With DFT-PBE, we obtain for a Mg(Zn)⁰ center in ZnMgO2 (R-3m) (32-atom cell, μi = μi(pure element)) an energy of formation of -2.91 eV.